First-principles data

Calculations on the (111) surface of SrMg6Al2 (P4/mmm) with r2SCAN+rVV10 yield a specific surface energy of 0.90 J/m².
Calculations on tetragonal Na2CdSnS4 (sodium cadmium tin sulfide) (I-4) with r²SCAN yield a mean atomic volume of 26.6 Å^3/atom.
Calculations on trigonal HfTa3C2 (hafnium tantalum carbide) (P-3m1) with r²SCAN yield a shear modulus of elasticity of 140 GPa and a Young's modulus of elasticity of 349 GPa.
Calculations on the (100) surface of PrAg8Al4 (I4/mmm) with RPBE yield an energy of hydrogen adsorption with the revised Perdew–Burke–Ernzerhof (RPBE) functional of -0.15 eV.
With r²SCAN, we obtain for rhombohedral Hf4BN2 (R-3m) a shear modulus of elasticity of 137 GPa and a Young's modulus of elasticity of 337 GPa.
Calculations on the (14-50) surface of Sc3Pd4 (R-3) with RPBE (remark: on (14−50), C next to Pd, O to Sc) yield a RPBE energy barrier for CO2 dissociation from the molecularly adsorbed state of 0.60 eV and an E_ads(dissociated CO2, adjacent fragments, RPBE) of -1.94 eV.
With r²SCAN, we obtain for rhombohedral Sc17TiB36 (scandium titanium boride) (R-3m) a mean atomic volume of 10.0 Å^3/atom.
Calculations on B2 GaIr with r²SCAN yield a ρ of 15.68 g/cc, an energy above the convex hull of competing phases of 11 meV atom⁻¹, a cohesive energy (E_coh) of 5.39 eV/atom and a density of states at the Fermi energy of 0.26 per eV per atom.
With r2SCAN+U, we obtain for the (111) facet of orthorhombic V2O3 (vanadium trioxide) (Ibca) a ΔE_H* (anion site) of -0.27 eV.
Calculations on the (102) facet of tetragonal PrIrAl6 intermetallic (P4/mmm) with RPBE yield an energy of carbon adsorption with the revised Perdew–Burke–Ernzerhof (RPBE) functional of 2.478 eV, a CH3 adsorption energy (RPBE) of 0.28 eV and a C adsorption energy minus CH3 adsorption energy (RPBE) of 2.20 eV.
Calculations on orthorhombic MgSO4 (anhydrous magnesium sulfate) (Cmcm) with r2SCAN+rVV10 yield a ρ of 3.07 g/cc, an energy above the convex hull of competing phases of -92 meV atom⁻¹ and a cohesive energy (E_coh) of 4.89 eV/atom. Experimentally, it has a density of 2.96 g/cm³ (orthorhombic). Experimentally, MgSO4 (phase not stated) has a cohesive energy of 4.668 eV per atom (from formation enthalpy).
With an estimate of Ce³⁺'s light (r2SCAN+U ΔSCF and a learned potential's force constants, scaled to measurement), we obtain for trigonal Ga3Sr3SbSi2O14 (P321) an estimated Ce³⁺ 5d→4f emission energy of 3.35 eV.
With r2SCAN+DMFT at 600 K with a fixed double counting, paramagnetic, we obtain for monoclinic Fe7Ni3 intermetallic (C2/m) (double counting: fixed, kelvin: 600) a calculated paramagnetic-phase band gap from dynamical mean-field theory of 0.0 eV.
With r²SCAN, we obtain for orthorhombic ZrMoN2 (zirconium molybdenum nitride) (Pnma) a compression modulus of 291 GPa.
With r²SCAN, we obtain for the (101) surface of MgHg4Te5 (I-4m2) a specific surface energy of 0.23 J/m².
Calculations on monoclinic Ba2O2F2 (C2/m) with HSE06 yield a calculated lowest direct bandgap of 5.06 eV and a calculated energy gap including spin-orbit interaction of 5.05 eV.
With r²SCAN, we obtain for rhombohedral Na2CuAl2 intermetallic (R-3m) a calculated bandgap energy of 0.00 eV.
Calculations on a B interstitial defect in rhombohedral ordered Cd0.8Zn0.2O (R3m) with r²SCAN (remark: may include the filling of a band) yield a B binding energy (one added atom) of 2.24 eV.
With r²SCAN, we obtain for La3Sn (Pm-3m) a ρ of 6.91 g/cc, an energy above the convex hull of competing phases of -1 meV atom⁻¹, a cohesive energy (E_coh) of 4.31 eV/atom and a density of states at the Fermi energy of 1.27 per eV per atom.
Calculations on orthorhombic VNdO3 with r2SCAN+U+rVV10 yield a formation energy per atom of -3.24 eV/atom.
With HSE06, we obtain for orthorhombic ordered Ba2Ge0.5Si0.5Se4 (Pmc21) a calculated bandgap energy of 2.44 eV.
Calculations on the (110) facet of tetragonal Fe3Co4 intermetallic (I4/mmm) with r²SCAN yield a work function φ of 4.92 eV.
Calculations on monteponite (cadmium monoxide) with r²SCAN yield a ρ of 8.18 g/cc and a cohesive energy (E_coh) of 3.21 eV/atom. In the lab, it shows a density of 8.15 g/cm³ (rock-salt) and a cohesive energy of 148 kcal/mol.
With an estimate of Ce³⁺'s light (r2SCAN+U ΔSCF and a learned potential's force constants), we obtain for tetragonal Al2Ba4NaB8O18Br3 (P42nm) a predicted Stokes shift ΔS of the Ce³⁺ activator of 0.18 eV and an estimated spectral width of each of the two luminescence bands of trivalent cerium at 300 K of 172 meV.
With r²SCAN, we obtain for the (211) facet of cubic Mo3PdPtN (molybdenum palladium platinum nitride) (P213) a specific surface energy of 2.66 J/m².
With r2SCAN+rVV10, we obtain for ZrOTe (P4/nmm) a ρ of 6.53 g/cc, an energy above the convex hull of competing phases of 21 meV atom⁻¹ and a cohesive energy (E_coh) of 6.19 eV/atom.
With ensemble Monte Carlo (on r2SCAN's valleys corrected by HSE06), we obtain for cristobalite-type boron arsenate (bands: hse06, direction: fastest, kelvin: 300, field: 100, length: 50) a maximum electron drift velocity of 1.64 10⁷ cm/s, a field E at which electron vd reaches 90% of v_max of 660 kV/cm, an electron drift velocity vd at E = 100 kV/cm of 0.82 10⁷ cm/s, a mean electron energy ⟨E⟩ (F = 100 kV/cm) of 0.057 eV, an electron v_avg from x = 0 to 50 nm under an applied field of 100 kV/cm of 0.78 10⁷ cm/s and a longitudinal electron mobility (∥ E, Monte Carlo) of 160 cm2/V·s.
Calculations on HfSi29N40 (Pm) with r²SCAN yield a mean atomic volume of 10.6 Å^3/atom.
Calculations on the (110) facet of beta-GaCo with r²SCAN yield a work function φ of 4.85 eV.
Calculations on orthorhombic Ti4BeN2 (titanium beryllium nitride) (Cmcm) with r²SCAN yield a shear modulus of elasticity of 142 GPa and a Young's modulus of elasticity of 343 GPa.
Calculations on monoclinic AgAuS (silver gold sulfide) (P21/m) with r²SCAN yield a mean atomic volume of 22.8 Å^3/atom.
With r²SCAN, we obtain for the (10-14) facet of rhombohedral Ti3N2 (titanium nitride) (R-3c) a specific surface energy of 2.49 J/m².